Calculated properties

Sc3Hf3BeGe2 in #189; PBEsol; shear modulus G 51 GPa; Young's modulus of elasticity 130 GPa
Gd4Cu2O in #139; r2SCAN; shear modulus G 26 GPa; Young's modulus of elasticity 71 GPa